DFT results

When LiCdAs (lithium cadmium arsenide) (P63mc) is calculated with DFT-r2SCAN, the theoretical density is 5.205 g/cm^3, the average nearest-neighbor distance is 2.657 Å, the cell length a is 4.380 Å, the c lattice constant is 7.460 Å and the average distance from the Cd site to its 7 nearest neighbors is 2.878 Å.
When the Ta-Nb-Ru compound TaNbRu (Fmm2) is calculated with DFT-r2SCAN, the theoretical density is 12.57 g/cm^3, the average nearest-neighbor distance is 2.753 Å, the average distance d_avg from Ta to the 14 nearest atoms is 2.964 Å and the average distance d_avg from Nb to the 14 nearest atoms is 2.968 Å.
When Lu2Y2GaN5 (lutetium yttrium gallium nitride) (R-3m) is calculated with DFT-r2SCAN, the theoretical density is 8.491 g/cm^3, the average nearest-neighbor distance is 2.341 Å, the cell length a is 3.350 Å, the c lattice constant is 40.29 Å and the average distance from the Y site to its 6 nearest neighbors is 2.409 Å.
We ran DFT-HSE06 on HgNa2S4Si (I-42m) and found that its theoretical density is 3.426 g/cm^3, its average nearest-neighbor distance is 2.337 Å, its cell length a is 5.537 Å, its c lattice constant is 12.74 Å and its d_avg (S site to first-shell neighbours) is 2.132 Å.
We ran DFT-r2SCAN on Cu2HgSSeSiTe2 (Cm) and found that its theoretical density is 6.125 g/cm^3, its average nearest-neighbor distance is 2.372 Å, its cell length a is 8.411 Å, its length of lattice vector b is 8.414 Å, its c lattice constant is 6.946 Å and its conventional unit cell angle β is 127.2 deg.
When zinc-blende Si0.5Ge0.5 (F-43m) (uniaxial [110] strain of +1.5%) is calculated with DFT-HSE06, the theoretical density is 3.875 g/cm^3, the average nearest-neighbor distance is 2.405 Å, the smallest first-neighbour distance of germanium is 2.405 Å, the distance from germanium to the furthest atom in its first coordination sphere is 2.418 Å and the mean transverse strain ε_trans is -0.285 %.
We ran DFT-PBEsol on NiSe (nickel selenide) (Fm-3m) and found that its theoretical density is 7.778 g/cm^3, its average nearest-neighbor distance is 2.449 Å, its cell length a is 4.899 Å and its average distance from the Se site to its 6 nearest neighbors is 2.449 Å. In the lab, NiSe (phase not stated) shows a density of 7.2 g/cm³ (300 K).
When Mg2Cd3ZnS6 (magnesium cadmium zinc sulfide) (C222) is calculated with DFT-r2SCAN, the theoretical density is 3.803 g/cm^3, the average nearest-neighbor distance is 2.433 Å, the cell length a is 5.721 Å, the length of lattice vector b is 17.17 Å, the c lattice constant is 5.722 Å and the average distance from the S site to its 4 nearest neighbors is 2.479 Å.